AlN(10-10), with one NH2 on each top Al and one H on each top N, surface N atom (bonded to 2 H and Al, and to Al of the adsorbate; donating 2 H bonds to N; level with the adsorbate-free surface's top heavy atom) beside the adsorbed product of the step N-H* + AlCl3 → N-AlCl2* + HCl, coverage 1.08 per nm² | r2SCAN+rVV10 (remark: the product may have lower forms) | length of the N–H bond 1.03 angstrom | length of the N–Al bond 1.89 angstrom | bond length between surface N and adsorbate Al 1.90 angstrom | r(H···N) of the shortest donated H-bond 2.13 angstrom
clean Mo(110), N atom (bonded to H and 2 C, and to Mo of the surface) of intact adsorbed imidazole, surface concentration Γ = 0.89 nm⁻² | r2SCAN+rVV10 | length of the N–H bond 1.02 angstrom | smallest bond length d(N–C) 1.48 angstrom | largest bond length d(N–C) 1.50 angstrom | N(adsorbate)-Mo(surface) bond distance 2.20 angstrom | height above the topmost non-hydrogen atom of the adsorbate-free surface 2.1 angstrom
α-cristobalite SiO2(101) with 4.9 Q³ silanols/nm², N atom (in C10H31N5Ta; bonded to H, 2 C and Ta) of reacted Ta(NMe2)5 (turned into C10H31N5Ta (with H from the slab, on O)), surface concentration Γ = 0.61 nm⁻² | r2SCAN+rVV10 (remark: other products may be lower) | length of the N–H bond 1.02 angstrom | length of the N–C bond 1.48 angstrom | length of the N–Ta bond 2.44 angstrom | height above the topmost non-hydrogen atom of the adsorbate-free surface 1.5 angstrom
clean Rh(111), N atom (bonded to H and 2 C, and to Rh of the surface) of intact adsorbed pyrrole, surface concentration Γ = 1.01 nm⁻² | r2SCAN+rVV10 | length of the N–H bond 1.02 angstrom | length of the N–C bond 1.45 angstrom | N(adsorbate)-Rh(surface) bond distance 2.12 angstrom | height above the topmost non-hydrogen atom of the adsorbate-free surface 2.1 angstrom
β-Si3N4(0001) surface with 6.0 NH2 and 6.0 NH groups per nm², surface N atom (bonded to H and Si, and to Si of the adsorbate; donating an H bond to N; level with the adsorbate-free surface's top heavy atom) beside the adsorbed product of the step N-SiCl3* + H → N-SiCl2* + HCl (earlier: SiCl4 binds at N-H and loses Cl as HCl), surface concentration Γ = 0.67 nm⁻² | r2SCAN+rVV10 (remark: the product may have lower forms) | length of the N–H bond 1.03 angstrom | length of the N–Si bond 1.74 angstrom | bond length between surface N and adsorbate Si 1.68 angstrom | donated H-bond length (H···N) 1.90 angstrom
non-crystalline HfO2 carrying 6.7 fluorine atoms per nm² of surface, N atom (bonded to 2 H and C, and to Hf of the surface) of intact adsorbed aniline, surface concentration Γ = 0.84 nm⁻² | r2SCAN+rVV10 (remark: one small patch, and a learned potential made the glass; the surface is metastable, as it has a lower form) | length of the N–H bond 1.02 angstrom | length of the N–C bond 1.44 angstrom | N(adsorbate)-Hf(surface) bond distance 2.47 angstrom | height above the topmost non-hydrogen atom of the adsorbate-free surface -0.4 angstrom
clean Ir(111), N atom (bonded to H, and to 3 Ir of the surface) of intact adsorbed NH, surface concentration Γ = 0.98 nm⁻² | r2SCAN+rVV10 | length of the N–H bond 1.02 angstrom | distance from N to the nearest surface Ir atom 2.00 angstrom | length of the longest bond from nitrogen to surface iridium 2.01 angstrom | height above the topmost non-hydrogen atom of the adsorbate-free surface 1.3 angstrom
clean C54 TiSi2(001) surface, N atom (bonded to 2 H and C, and to Ti of the surface) of intact adsorbed aniline, surface concentration Γ = 0.64 nm⁻² | r2SCAN+rVV10 (remark: the thin slab distorts; the surface is metastable, as it has a lower form; a bond of the surface opens) | length of the N–H bond 1.02 angstrom | length of the N–C bond 1.43 angstrom | N(adsorbate)-Ti(surface) bond distance 2.30 angstrom | height above the topmost non-hydrogen atom of the adsorbate-free surface 2.3 angstrom
diamond cubic Si (space group Fd-3m), interstitial H next to interstitial N, charge 0, C1 symmetry | PBEsol at r2SCAN's lattice (remark: the structure may be metastable in r2SCAN) | N–H bond length at the defect (64-site supercell, single k-point) 1.033 angstrom
bare CoSi2(111) slab whose topmost trilayer is Si–Co–Si, N atom (bonded to H, C and Si, and to Si of the surface) of intact adsorbed SiH2(NHtBu)2, surface concentration Γ = 0.91 nm⁻² | r2SCAN+rVV10 (remark: at best metastable, as a reacted form is lower) | length of the N–H bond 1.03 angstrom | length of the N–C bond 1.55 angstrom | length of the N–Si bond 1.83 angstrom | N(adsorbate)-Si(surface) bond distance 2.11 angstrom | height above the topmost non-hydrogen atom of the adsorbate-free surface 2.3 angstrom
hydroxylated α-Al2O3 (0001) facet with bridge-bonded OH at a surface concentration of 15.3/nm², N atom (bonded to H, and to O of the surface; accepting 2 H bonds from O) of intact adsorbed NH, surface concentration Γ = 0.73 nm⁻² | r2SCAN+rVV10 (remark: at best metastable, as a reacted form is lower) | length of the N–H bond 1.02 angstrom | N(adsorbate)-O(surface) bond distance 1.53 angstrom | shortest HB length rHB (H to acceptor, accepted from O–H) 1.72 angstrom | height above the topmost non-hydrogen atom of the adsorbate-free surface 1.4 angstrom
(10-10) surface of GaN with one NH2 group bound to each outermost gallium atom and one hydrogen atom to each outermost nitrogen atom, surface N atom (bonded to 2 H and Ga, and to Hf of the adsorbate; 0.1 Å above the adsorbate-free surface's top heavy atom) beside the adsorbed product of the step N-H* + HfCl4 → N-HfCl3* + HCl, surface concentration Γ = 1.01 nm⁻² | r2SCAN+rVV10 (remark: the product may have lower forms) | length of the N–H bond 1.02 angstrom | length of the N–Ga bond 1.97 angstrom | bond length between surface N and adsorbate Hf 2.29 angstrom
OH-terminated m-ZrO2(-111) (4.5 bridging OH nm⁻²), N atom (in C12H33HfN4; bonded to H, 2 C and Hf; donating an H bond to O) of reacted Hf(NEtMe)4 (turned into C12H33HfN4 (with H from the slab, on O and Zr)), surface concentration Γ = 0.75 nm⁻² | r2SCAN+rVV10 (remark: other products may be lower) | length of the N–H bond 1.04 angstrom | smallest bond length d(N–C) 1.47 angstrom | largest bond length d(N–C) 1.49 angstrom | length of the N–Hf bond 2.47 angstrom | donated H-bond length (H···O) 1.67 angstrom | height above the topmost non-hydrogen atom of the adsorbate-free surface 2.2 angstrom
bare Ge(100) slab with p(2×2) dimer buckling, N atom (bonded to 2 H and C, and to Ge of the surface) of intact adsorbed aniline, surface concentration Γ = 0.78 nm⁻² | r2SCAN+rVV10 | length of the N–H bond 1.02 angstrom | length of the N–C bond 1.44 angstrom | N(adsorbate)-Ge(surface) bond distance 2.16 angstrom | height above the topmost non-hydrogen atom of the adsorbate-free surface 1.4 angstrom
clean W(110), N atom (in NH; bonded to H, and to 3 W of the surface) of reacted NH2 (split into NH (on W) and H (on W)), surface concentration Γ = 0.88 nm⁻² | r2SCAN+rVV10 (remark: other products may be lower) | length of the N–H bond 1.02 angstrom | distance from N to the nearest surface W atom 2.07 angstrom | length of the longest bond from nitrogen to surface tungsten 2.13 angstrom | height above the topmost non-hydrogen atom of the adsorbate-free surface 1.3 angstrom
bare Ru(0001), N atom (bonded to H and 2 Si) of intact adsorbed SiMe3(NHSiMe3), coverage 0.99 per nm² | r2SCAN+rVV10 (remark: at best metastable, as a reacted form is lower) | length of the N–H bond 1.02 angstrom | smallest bond length d(N–Si) 1.73 angstrom | largest bond length d(N–Si) 1.74 angstrom | height above the topmost non-hydrogen atom of the adsorbate-free surface 3.4 angstrom
clean Al(111), N atom (bonded to 3 H, and to Al of the surface) of intact adsorbed NH3, surface concentration Γ = 0.91 nm⁻² | r2SCAN+rVV10 | length of the N–H bond 1.02 angstrom | N(adsorbate)-Al(surface) bond distance 2.09 angstrom | height above the topmost non-hydrogen atom of the adsorbate-free surface 2.4 angstrom
bare Cu(111), N atom (bonded to 2 H and C, and to Cu of the surface) of intact adsorbed MeNH2, coverage 1.14 per nm² | r2SCAN+rVV10 | length of the N–H bond 1.02 angstrom | length of the N–C bond 1.48 angstrom | N(adsorbate)-Cu(surface) bond distance 2.08 angstrom | height above the topmost non-hydrogen atom of the adsorbate-free surface 2.2 angstrom
bare, distorted (100) surface of cubic TaN, surface N atom (bonded to H and Ta; 1.7 Å above the adsorbate-free surface's top heavy atom) beside reacted H2O (split into OH (on Ta) and H (on N)), surface concentration Γ = 0.65 nm⁻² | r2SCAN+rVV10 (remark: the thin slab distorts; the surface is metastable, as it has a lower form; other products may be lower) | length of the N–H bond 1.01 angstrom | length of the N–Ta bond 1.76 angstrom
gaseous hexamethyldisilazane (SiMe3(NHSiMe3)), N atom (bonded to H and 2 Si), isolated, in vacuum | r2SCAN+rVV10 | length of the N–H bond 1.01 angstrom | length of the N–Si bond 1.73 angstrom
pristine TiN(100), surface N atom (bonded to H and 5 Ti; level with the adsorbate-free surface's top heavy atom) beside reacted CF3COOH (split into C2F3O2 (on Ti) and H (on N)), surface concentration Γ = 0.86 nm⁻² | r2SCAN+rVV10 (remark: other products may be lower) | length of the N–H bond 1.02 angstrom | smallest bond length d(N–Ti) 2.20 angstrom | largest bond length d(N–Ti) 2.26 angstrom